First-principles data

TmCrTeO6 in P-31c
functional: r2SCAN+U
remark: 4f moments left out
largest local moment: 2.42 μB
magnetisation μ$_{0M}$: 0.00 T
ferromagnetic stabilization energy relative to the lowest competing magnetic order: -6 meV per magnetic atom

rubidium lithium tantalum oxide Rb$_{2}$LiTaO$_{4}$ in I$\bar{4}$
functional: r2SCAN+rVV10
magnetic moment per atom: 0.00 Bohr magnetons per atom

cesium silver zirconium sulfide Cs$_{2}$Ag$_{2}$ZrS$_{4}$ in C222
functional: HSEsol
calculated minimum direct energy gap: 3.56 eV
ρ$_{calc}$: 4.55 g/cm^3
ΔE vs. competing phases: -7 meV per atom

matlockite-type SrClF in P4/nmm
functional: r2SCAN
ρ$_{calc}$: 3.98 g/cm^3
ΔE vs. competing phases: -57 meV per atom
atomization energy per atom: 4.91 eV atom⁻¹

CoMnO(PO$_{4}$) in C2/c
functional: r2SCAN
ΔE$_{f}$: -2.04 eV atom⁻¹

LiAgB$_{2}$O$_{4}$ in P$\bar{1}$
functional: r2SCAN+rVV10
magnetic moment per atom: 0.00 Bohr magnetons per atom

LaFeO$_{3}$ perovskite in Pnma, transition: Néel
functional: r2SCAN fit to orders
mean-field Néel temperature T_N from energy mapping: 1129 K
Weiss temperature θ from a fit to spin-configuration energies: -1313 K
spin-wave bandwidth from exchange constants fitted to magnetic orderings: 120 meV
magnon speed from a fit to the energies of magnetic configurations: 41.2 km s⁻¹
measured: Curie-Weiss temperature -2000 K (very approximate, Curie-Weiss law poorly obeyed)

Ni6CuB3 in P6_3mc
functional: PBE
shear modulus G: 45 GPa
Young's modulus (Y): 127 GPa

holmium lutetium sulfide HoLuS$_{3}$ in R3c
functional: r2SCAN+rVV10
cell volume per atom: 24.1 Å³/atom

radium lead bromide RaPbBr$_{4}$ in R$\bar{3}$m
functional: HSE06
calculated VBM–CBM gap: 4.56 eV

sodium zinc hydride Na$_{2}$ZnH$_{4}$ in Cmcm
functional: r2SCAN
ΔE$_{f}$: -0.23 eV atom⁻¹

tantalum tungsten rhenium telluride Ta$_{4}$WReTe$_{2}$ in P4mm
functional: r2SCAN+rVV10
cell volume per atom: 19.6 Å³/atom

thorium vanadium hydride ThVH$_{4}$ in I4$_{1}$/amd
functional: r2SCAN
magnetic moment per atom: 0.34 Bohr magnetons per atom

potassium magnesium nickel oxide K$_{2}$MgNi$_{3}$O$_{8}$ in C2/m
functional: r2SCAN+rVV10
shear modulus G: 52 GPa
Young's modulus (Y): 132 GPa

Bi$_{2}$NBr$_{2}$F in Pm
functional: r2SCAN+rVV10
cell volume per atom: 21.7 Å³/atom

magnesium iron oxide Mg$_{7}$Fe$_{3}$O$_{10}$ in P$\bar{3}$m1
functional: r2SCAN
magnetic moment per atom: 0.26 Bohr magnetons per atom